Simulation summary

We ran DFT-PBEsol on Y<sub>5</sub>SbBi<sub>4</sub> (space group Immm) and found that its DOS near E<sub>F</sub> (about ±0.2 eV) is 0.157 states/eV per atom, its Hill shear modulus is 34.19 GPa, its E<sub>VRH</sub> is 86.35 GPa, its ν (Hill average) is 0.263, its longitudinal wave speed c<sub>L</sub> in a polycrystal is 3.700 km s⁻¹ and its transverse sound velocity v<sub>t</sub> of the polycrystalline aggregate is 2.099 km s⁻¹.
We ran mBEEF on Rh2ZnIn (space group P4/mmm) (-1% biaxial strain in the (110) plane) and found that its DOS near E<sub>F</sub> (about ±0.2 eV) is 0.297 states/eV per atom, its avg. Fermi velocity v<sub>F</sub> is 6.826 10⁵ m/s, its energy relative to the unstrained structure is 3.580 meV per atom and its mean in-plane normal stress in the tension-positive convention is -3.934 GPa.
When HfZrCdAg (space group P4mm) is calculated with HISS, the DOS near E<sub>F</sub> (about ±0.2 eV) is 0.259 states/eV per atom and the avg. Fermi velocity v<sub>F</sub> is 6.430 10⁵ m/s.
When B20 MnSi is calculated with optB86b-vdW, the DOS near E<sub>F</sub> (about ±0.2 eV) is 0.686 states/eV per atom, the spin polarization P close to the Fermi level is -46.77 % and the maximum local spin moment is 1.030 Bohr magnetons. Experimentally, it has an ordered moment of 0.4 μB (B20, for Mn, approximate, low-temperature helical phase).
We ran DFT (r2SCAN) on PdCu (space group R-3m) (on the lattice of PdAg) and found that its DOS near E<sub>F</sub> (about ±0.2 eV) is 0.522 states/eV per atom, its avg. Fermi velocity v<sub>F</sub> is 6.008 10⁵ m/s, its direction-averaged Drude plasma frequency is 6.062 eV, its bare in-plane plasma frequency ω<sub>p</sub>,ab is 6.240 eV, its intraband plasma frequency ω<sub>p</sub> (E ∥ c) is 5.689 eV and its direction-averaged ρλ is 9.129 10⁻¹⁶ Ω m².
When Rh<sub>2</sub>Ga<sub>2</sub>Ge (space group P-3m1) is calculated with DFT-PBEsol, the DOS near E<sub>F</sub> (about ±0.2 eV) is 0.522 states/eV per atom, the Hill shear modulus is 48.10 GPa, the E<sub>VRH</sub> is 131.0 GPa, the C<sub>11</sub> is 217.1 GPa, the C<sub>12</sub> is 118.9 GPa and the C<sub>13</sub> is 130.5 GPa.
When VAgGa (space group P4/nmm) is calculated with r2SCAN+SOC, the DOS near E<sub>F</sub> (about ±0.2 eV) is 0.454 states/eV per atom.
When Ba<sub>2</sub>O (space group P4/nmm) is calculated with DFT-PBEsol, the DOS near E<sub>F</sub> (about ±0.2 eV) is 0.683 states/eV per atom.
We ran r2SCAN+SOC on Hf<sub>4</sub>AuSiC<sub>2</sub> (space group P-6m2) and found that its DOS near E<sub>F</sub> (about ±0.2 eV) is 0.435 states/eV per atom.
We ran DFT-PBEsol on MnFePdGa (space group F-43m) and found that its DOS near E<sub>F</sub> (about ±0.2 eV) is 0.564 states/eV per atom, its avg. Fermi velocity v<sub>F</sub> is 1.743 10⁵ m/s, its spin polarization P close to the Fermi level is 77.50 %, its Hill shear modulus is 74.18 GPa, its E<sub>VRH</sub> is 197.5 GPa and its C<sub>11</sub> is 244.9 GPa.
We ran DFT (LDA) on MoCr7 (space group I4/mmm) (-2% biaxial strain in the (001) plane) and found that its DOS near E<sub>F</sub> (about ±0.2 eV) is 0.759 states/eV per atom.
When LaNiGe (space group P-6m2) is calculated with DFT-PBEsol, the DOS near E<sub>F</sub> (about ±0.2 eV) is 0.943 states/eV per atom, the avg. Fermi velocity v<sub>F</sub> is 2.924 10⁵ m/s, the Hill shear modulus is 22.01 GPa, the E<sub>VRH</sub> is 61.29 GPa, the C<sub>11</sub> is 137.4 GPa and the C<sub>12</sub> is 100.8 GPa.
We ran hybrid DFT (HSE06) on AgZr<sub>2</sub>Sn (space group I4/mmm) and found that its DOS near E<sub>F</sub> (about ±0.2 eV) is 0.667 states/eV per atom and its avg. Fermi velocity v<sub>F</sub> is 4.080 10⁵ m/s.
When BaAuMg<sub>2</sub>Si (space group I4mm) is calculated with HSEsol, the DOS near E<sub>F</sub> (about ±0.2 eV) is 0.343 states/eV per atom.
When Ti<sub>2</sub>TaNb<sub>3</sub> (space group Cmmm) is calculated with vdW-DF-C09, the DOS near E<sub>F</sub> (about ±0.2 eV) is 1.766 states/eV per atom.
We ran PBEsol+SOC on HfRh<sub>2</sub>Cu (space group P4/mmm) and found that its DOS near E<sub>F</sub> (about ±0.2 eV) is 0.889 states/eV per atom and its avg. Fermi velocity v<sub>F</sub> is 2.821 10⁵ m/s.
When TiVRu2Si4 (space group P4/mmm) is calculated with DFT (r2SCAN) (remark: doubtful: the cells may be in different spin or electronic states, so their differences needn't come from the stated change), the DOS near E<sub>F</sub> (about ±0.2 eV) is 0.559 states/eV per atom.
When Nb2IrPt5 (space group I4/mmm) is calculated with DFT (r2SCAN), the DOS near E<sub>F</sub> (about ±0.2 eV) is 0.910 states/eV per atom.
When LaPdGe<sub>2</sub>Si (space group I4mm) is calculated with DFT-PBEsol, the DOS near E<sub>F</sub> (about ±0.2 eV) is 0.263 states/eV per atom.
When AlB2-type VB2 (space group P6/mmm) (+1.5% shear strain between [0001] and [1-100]) is calculated with DFT-PBEsol, the DOS near E<sub>F</sub> (about ±0.2 eV) is 0.396 states/eV per atom, the avg. Fermi velocity v<sub>F</sub> is 5.006 10⁵ m/s, the energy relative to the unstrained structure is 1.300 meV per atom and the shear stress component is 3.633 GPa.
When Si<sub>4</sub>C<sub>3</sub>Ge (space group Pmm2) (+2% biaxial strain in the (001) plane) is calculated with DFT (LDA), the DOS near E<sub>F</sub> (about ±0.2 eV) is 0.097 states/eV per atom and the mean in-plane normal stress in the tension-positive convention is 6.006 GPa.
When Ti<sub>3</sub>GaB<sub>4</sub> (space group Pmmm) is calculated with r2SCAN-L, the DOS near E<sub>F</sub> (about ±0.2 eV) is 0.344 states/eV per atom.
We ran DFT (r2SCAN) on Zr<sub>2</sub>TaIn (space group P4/mmm) and found that its DOS near E<sub>F</sub> (about ±0.2 eV) is 0.939 states/eV per atom, its avg. Fermi velocity v<sub>F</sub> is 3.529 10⁵ m/s, its direction-averaged Drude plasma frequency is 4.213 eV, its bare in-plane plasma frequency ω<sub>p</sub>,ab is 4.797 eV, its intraband plasma frequency ω<sub>p</sub> (E ∥ c) is 2.688 eV and its direction-averaged ρλ is 11.41 10⁻¹⁶ Ω m².
We ran r2SCAN+SOC on TiRhAg (space group C2/c) and found that its DOS near E<sub>F</sub> (about ±0.2 eV) is 0.461 states/eV per atom.